First-principles data

Calculations on C4H4CdN6S4 (C2/c) with r2SCAN+rVV10 yield an E_form of 0.00 eV/atom.
Calculations on PrCdTl (P6₃/mmc, No. 194) with r2SCAN meta-GGA yield an E_form of -0.44 eV/atom.
Calculations on Bi₂NiOsO₈ (P-1, No. 2) with r2SCAN+U yield an E_form of -1.20 eV/atom.
With r2SCAN meta-GGA, we obtain for Ba₃CaPt (Pm-3m, No. 221) an E_form of -0.42 eV/atom.
Calculations on C₁₄H₁₄Br₂N₆O (P-1, No. 2) with r2SCAN+rVV10 yield an E_form of -0.07 eV/atom.
Calculations on NpI₂Br (C2/m, No. 12) with r2SCAN+rVV10 yield an E_form of -1.52 eV/atom.
With r2SCAN meta-GGA, we obtain for LiMgAuSn (F-43m, No. 216) an E_form of -0.42 eV/atom.
With r2SCAN meta-GGA, we obtain for MgAl (P4/mmm, No. 123) an E_form of 0.01 eV/atom.
With r2SCAN+rVV10, we obtain for C₁₂H₈AgN₃O₅ (P-1, No. 2) an E_form of -0.16 eV/atom.
Calculations on Mg₁₄NiCoO₁₆ (Pmmm, No. 47) with r2SCAN+U yield an E_form of -2.82 eV/atom.
Calculations on LaRh₂SnSb (P4/nmm, No. 129) with r2SCAN meta-GGA yield an E_form of -0.91 eV/atom.
With r2SCAN meta-GGA, we obtain for Ba₆Nd₂Ti₄O₁₇ (P6₃/mmc, No. 194) an E_form of -3.37 eV/atom.
With r2SCAN meta-GGA, we obtain for Zr6VBi2 (P-62m) an E_form of -0.29 eV/atom.
Calculations on VZn2 (I4/mmm) with r2SCAN meta-GGA yield an E_form of -0.12 eV/atom.
With r2SCAN meta-GGA, we obtain for Ba₄Mg₃Zn (Pmm2, No. 25) an E_form of -0.03 eV/atom.
Calculations on CeRuIn₅ (P4/mmm, No. 123) with r2SCAN meta-GGA yield an E_form of -0.42 eV/atom.